DFT results

Y2Cu2Sn (P4/mbm) by r2SCAN, from the Fermi surface => average plasma frequency 3.93 eV
TiRhSi (Pnma), (102) surface by r2SCAN => electron work function 4.0 eV
Sr4Pd5ZnP6 (No. 71) by r2SCAN => density ρ 6.13 g/cm^3, formation energy with respect to competing phases 45 meV/atom, E_coh 4.04 eV atom⁻¹, density of states at the Fermi level 0.27 per eV per atom
BaNb4O5F (No. 123) by r2SCAN (remark: without scattering by electrons; metallic, and in good metals electrons carry most of the heat; the lattice part leaves out scattering by electrons, so may be too high) => κ_lat along the a axis at 300 K from the phonon Boltzmann equation in r2SCAN 11.13 W/mK, κL along b at 300 K (r2SCAN, phonon BTE) 11.13 W/mK, lattice thermal conductivity along the c axis at 300 K (BTE, r2SCAN) 5.12 W/mK, κL (avg., isotopically pure, 300 K, r2SCAN-BTE) 9.19 W/mK, r2SCAN-BTE phonon thermal conductivity at 300 K, maximised over all directions 11.13 W/mK
NbVCr (No. 74), (001) surface plane by r2SCAN => electron work function 4.1 eV
L21 ScPt2In by r2SCAN => cell volume per atom 18 Å³ per atom
SrBi2O6 (No. 162) by r2SCAN => r2SCAN λep at 0.05 e⁻/atom doping 0.607, r2SCAN logarithmically averaged phonon energy ħω_log with 0.05 added electrons per atom 22.3 meV, r2SCAN-based critical temperature for superconductivity in anisotropic theory under n-type doping of 0.05 electrons per atom 7.1 K, r2SCAN superconducting transition temperature at a doping of 0.05 electrons per atom 5.4 K
Sm2NiPtO6 (No. 14), temperature: 300, grain: 50, mass of: Sm, mass: 40.1 by Boltzmann equation in r2SCAN+U, with Sm's mass set to 40.1 (remark: without scattering by spins) => orientation-averaged phonon thermal conductivity at 300 K from the Boltzmann transport equation using r²SCAN+U and a modified mass for one element 6.64 W/mK, lattice thermal conductivity along the most conductive direction at 300 K from the Boltzmann transport equation (r2SCAN+U, atomic mass of one element changed) 7.08 W/mK, κ_lat along the lowest-conductivity axis (T = 300 K, BTE, r²SCAN+U, mass of one atomic species changed) 6.06 W/mK, ratio of κph in the most conductive direction to that in the least conductive at 300 K with one element assigned a different mass (BTE, r2SCAN with Hubbard U) 1.17, average κL without isotope scattering at 300 K (r2SCAN+U BTE, one element's mass changed) 6.68 W/mK, κL along a at 300 K (r2SCAN+U BTE, one element's mass changed) 6.17 W/mK
Cu2InAlS4 (No. 121) by r2SCAN => formation energy -0.8 eV atom⁻¹
AgTeO3 (No. 11) by r2SCAN, of the electrons alone, at long wavelengths => Δn 0.134, refractive index n 2.241
Cu2GeTeS2 (No. 9) by HSE06 => calculated bandgap 0.5 eV
PtAu (P4/mmm), (100) surface by r2SCAN => electron work function 5.4 eV
ScNbNi2Ge2 (No. 160) by r2SCAN => magnetic moment 0.0 μB/atom
Ba4O3 (No. 166) by optB86b-vdW => density ρ 5.54 g/cm^3, formation energy with respect to competing phases 46 meV/atom, density of states at the Fermi level 0.42 per eV per atom
Ca2Ni3O8 (No. 12), (310) surface plane, non-spin-polarized by r2SCAN+U => γ_surf 1.4 J/m²
GaAlSb2 (No. 115) by G0W0 from r2SCAN, before the exciton => calculated G0W0 band gap without excitonic effects 1.23 eV
Li2EuGeSe4 (No. 121), (110) surface plane by r2SCAN => γ_surf 0.5 J/m²
CdPo (F-43m), (110) surface by r2SCAN => γ_surf 0.2 J/m²
TlHfTe2 (No. 164), (10-13) surface plane by r2SCAN+rVV10 => electron work function 3.7 eV
AgHfF6 (C2/m) by r2SCAN => density ρ 4.65 g/cm^3, formation energy with respect to competing phases 76 meV/atom, E_coh 4.78 eV atom⁻¹
V4SiC2 (Cmcm) by r2SCAN => formation energy -0.6 eV atom⁻¹
In3SbS6 (No. 11) by r2SCAN+rVV10 => density ρ 4.53 g/cm^3, formation energy with respect to competing phases 32 meV/atom, E_coh 3.55 eV atom⁻¹
CaZnGa (Imm2) by linear response in r2SCAN => electron-phonon coupling constant λ 0.344
AlVMoO7 (No. 62) by r2SCAN+U => density ρ 3.38 g/cm^3, formation energy with respect to competing phases 0 meV/atom